Computed values

CrCu2ZnN [P4/mmm] was studied in MACE-MPA-0 (machine-learned potential), where its average volume per atom equals 11.7 Å³/atom.
ordered Mg0.25Cd0.5Hg0.25Te [P3m1] (P3m1 order with 10% unlike pairs) was studied in DFT-HSE06, where its average volume per atom equals 35.0 Å³/atom.
La2Cu2AlInGa4 [Pmm2] (-0.75% biaxial strain in the (100) plane) was studied in DFT-r2SCAN, where its average volume per atom equals 19.7 Å³/atom.
HfPd4Al3 [R-3m] was studied in PET-OMAD-S (machine-learned potential), where its average volume per atom equals 15.1 Å³/atom.
Fe5Ge [P-3m1] was studied in PET-OMat-S (machine-learned potential), where its average volume per atom equals 11.7 Å³/atom.
Na2KP [Pmmn] was studied in DFT-HSE06, where its average volume per atom equals 28.0 Å³/atom.
WAl5 [R32] was studied in LDA+SOC, where its average volume per atom equals 14.8 Å³/atom.
β1-Cu3Al [Fm-3m] (+0.5% uniaxial strain along [111]) was studied in DFT-PBEsol, where its average volume per atom equals 12.2 Å³/atom.
ordered Ba0.5Ca0.5Mg2Bi2 [Cmme] was studied in DFT-r2SCAN, where its average volume per atom equals 31.2 Å³/atom.
Ga5P2AsSb2 [I-4m2] was studied in DFT-r2SCAN, where its average volume per atom equals 24.0 Å³/atom.
ordered In0.4Al0.6P [R3m] (-1.5% biaxial strain in the (10-10) plane) was studied in DFT-r2SCAN, where its average volume per atom equals 22.0 Å³/atom.
AlNi2Mg [P4/mmm] was studied in SCAN, where its average volume per atom equals 12.5 Å³/atom.